First-principles data

An iridium-on-gallium substitution (IrGa) in zinc-blende gallium monoarsenide (charge +1, spin 1/2, about C3v symmetry, nucleus: As with 1 Ir at 2.40 Å and 3 Ga at 2.48 Å, 2.4 Å from the atom with the most spin) was studied in HSE (remark: sensitive to the k-mesh; rough, as it's sensitive to the k-mesh), where its arsenic-75 quadrupolar coupling constant C_Q equals -19.2 MHz and its quadrupole asymmetry parameter equals 0.00.
An arsenic–lithium defect pair (AsN–LiGa) in wurtzite gallium mononitride (charge -1, spin 1/2, about C3v symmetry, nucleus: As with 3 Ga at 2.30 Å and 1 Li at 2.39 Å, part of the defect and with the most spin) was studied in PBEsol on HSE06 geometries, where its arsenic-75 quadrupolar coupling constant C_Q equals 148 MHz and its atomic spin population (Voronoi partitioning) equals 0.385 electrons.